RbLuTe₂ in P6₃/mmc by r2SCAN shifted to the HSE06 gap with spin–orbit coupling → calculated onset above band gap 1.01 eV, onset of direct absorption at 10 per μm 2.90 eV, direct absorption at 589 nm 0.00 per μm, efficiency of an ideal solar cell 0.5 μm thick by direct absorption 4.8 %
RbTlAgCl₆ in C2 by r2SCAN+rVV10 shifted to the HSE06 gap → calculated onset above band gap 0.07 eV, onset of direct absorption at 10 per μm 2.68 eV, direct absorption at 589 nm 3.6 per μm, efficiency of an ideal solar cell 0.5 μm thick by direct absorption 14.3 %
K₂NaP in P6₃/mmc by r2SCAN+rVV10 shifted to the HSE06 gap → calculated onset above band gap 0.21 eV, onset of direct absorption at 10 per μm 2.20 eV, direct absorption at 589 nm 8.6 per μm, efficiency of an ideal solar cell 0.5 μm thick by direct absorption 25.5 %
BiCdSe₂Br in Pnma by r2SCAN shifted to the HSE06 gap with spin–orbit coupling → calculated onset above band gap 0.16 eV, onset of direct absorption at 10 per μm 2.14 eV, direct absorption at 589 nm 7.6 per μm, efficiency of an ideal solar cell 0.5 μm thick by direct absorption 24.3 %
Cu₅MnBr₁₂ in C2/m by r2SCAN+U+rVV10 shifted to the HSE06 gap → calculated onset above band gap 0.00 eV, onset of direct absorption at 10 per μm 1.72 eV, efficiency of an ideal solar cell 0.5 μm thick by direct absorption 30.1 %
Rb4IrO5 in I4 by r2SCAN shifted to the HSE06 gap → calculated onset above band gap 0.04 eV, onset of direct absorption at 10 per μm 2.58 eV, direct absorption at 589 nm 0.00 per μm, efficiency of an ideal solar cell 0.5 μm thick by direct absorption 11.0 %
Ag2CoTi2S6 in C2/m by r2SCAN shifted to the HSE06 gap → calculated onset above band gap 0.21 eV, onset of direct absorption at 10 per μm 1.75 eV, direct absorption at 589 nm 13 per μm, efficiency of an ideal solar cell 0.5 μm thick by direct absorption 26.3 %
KFe₂I₈ in C2/m by r2SCAN+U+rVV10 shifted to the HSE06 gap → calculated onset above band gap 0.04 eV, onset of direct absorption at 10 per μm 1.63 eV, efficiency of an ideal solar cell 0.5 μm thick by direct absorption 31.1 %
Ba₂InUS₆ in P2₁/c by r2SCAN+rVV10 shifted to the HSE06 gap → calculated onset above band gap 0.70 eV, onset of direct absorption at 10 per μm 3.42 eV, direct absorption at 589 nm 0.00 per μm, efficiency of an ideal solar cell 0.5 μm thick by direct absorption 4.7 %
In₃NpCl₇ in Cm by r2SCAN+rVV10 shifted to the HSE06 gap → calculated onset above band gap 0.08 eV, onset of direct absorption at 10 per μm 2.16 eV, direct absorption at 589 nm 6.0 per μm, efficiency of an ideal solar cell 0.5 μm thick by direct absorption 27.3 %
Mn₆O₇F₅ in Amm2 by r2SCAN+U shifted to the HSE06 gap → calculated onset above band gap 0.24 eV, onset of direct absorption at 10 per μm 2.94 eV, direct absorption at 589 nm 0.00 per μm, efficiency of an ideal solar cell 0.5 μm thick by direct absorption 11.3 %
Nd4N2Te3 in Pnma by r2SCAN+rVV10 shifted to the HSE06 gap (remark: 4f levels left out) → calculated onset above band gap 0.55 eV, onset of direct absorption at 10 per μm 2.53 eV, direct absorption at 589 nm 2.9 per μm, efficiency of an ideal solar cell 0.5 μm thick by direct absorption 17.8 %
Bi₂₅O₃₈ in P1 by r2SCAN shifted to the HSE06 gap → calculated onset above band gap 0.86 eV, onset of direct absorption at 10 per μm 4.12 eV, direct absorption at 589 nm 0.00 per μm, efficiency of an ideal solar cell 0.5 μm thick by direct absorption 7.5 %
Na₂CeUCl₈ in P2/m by r2SCAN+U shifted to the HSE06 gap → calculated onset above band gap 0.00 eV, onset of direct absorption at 10 per μm 4.93 eV, direct absorption at 589 nm 0.00 per μm, efficiency of an ideal solar cell 0.5 μm thick by direct absorption 3.4 %
AcNiOsO₆ in P312 by r2SCAN+U shifted to the HSE06 gap → calculated onset above band gap 0.13 eV, onset of direct absorption at 10 per μm 1.51 eV, direct absorption at 589 nm 4.7 per μm, efficiency of an ideal solar cell 0.5 μm thick by direct absorption 28.8 %
RbCoHfS3 in P21/m by r2SCAN shifted to the HSE06 gap → calculated onset above band gap 0.12 eV, onset of direct absorption at 10 per μm 1.94 eV, direct absorption at 589 nm 7.2 per μm, efficiency of an ideal solar cell 0.5 μm thick by direct absorption 29.1 %
Tl₃ErSc₂Te₆ in C2/m by r2SCAN+rVV10 shifted to the HSE06 gap (remark: 4f levels left out) → calculated onset above band gap 1.10 eV, onset of direct absorption at 10 per μm 2.29 eV, direct absorption at 589 nm 2.1 per μm, efficiency of an ideal solar cell 0.5 μm thick by direct absorption 8.2 %
Sn₂VI₆ in C2/m by r2SCAN+U+rVV10 shifted to the HSE06 gap → calculated onset above band gap 0.30 eV, onset of direct absorption at 10 per μm 3.12 eV, direct absorption at 589 nm 0.00 per μm, efficiency of an ideal solar cell 0.5 μm thick by direct absorption 10.1 %
Sn₃GeS₆ in P2₁/m by r2SCAN+rVV10 shifted to the HSE06 gap → calculated onset above band gap 0.19 eV, onset of direct absorption at 10 per μm 1.91 eV, direct absorption at 589 nm 12 per μm, efficiency of an ideal solar cell 0.5 μm thick by direct absorption 26.1 %
La₂PdSe₃ in Pnma by r2SCAN+rVV10 shifted to the HSE06 gap → calculated onset above band gap 0.27 eV, onset of direct absorption at 10 per μm 2.19 eV, direct absorption at 589 nm 9.8 per μm, efficiency of an ideal solar cell 0.5 μm thick by direct absorption 21.6 %
MnSb2O4 in P42/mbc by r2SCAN+U shifted to the HSE06 gap → calculated onset above band gap 0.15 eV, onset of direct absorption at 10 per μm 3.65 eV, direct absorption at 589 nm 0.00 per μm, efficiency of an ideal solar cell 0.5 μm thick by direct absorption 4.8 %
lithium hexafluoroiridate(IV) in P4₂/mnm by r2SCAN shifted to the HSE06 gap → calculated onset above band gap 0.09 eV, onset of direct absorption at 10 per μm 5.32 eV, direct absorption at 589 nm 0.77 per μm, efficiency of an ideal solar cell 0.5 μm thick by direct absorption 10.0 %
C₁₃H₈N₂OTe in C2 by r2SCAN+rVV10 shifted to the HSE06 gap → calculated onset above band gap 0.08 eV, onset of direct absorption at 10 per μm 2.35 eV, direct absorption at 589 nm 1.6 per μm, efficiency of an ideal solar cell 0.5 μm thick by direct absorption 20.3 %
germanium diarsenide in Pbam by r2SCAN+rVV10 shifted to the HSE06 gap → calculated onset above band gap 0.21 eV, onset of direct absorption at 10 per μm 2.23 eV, direct absorption at 589 nm 9.2 per μm, efficiency of an ideal solar cell 0.5 μm thick by direct absorption 27.6 %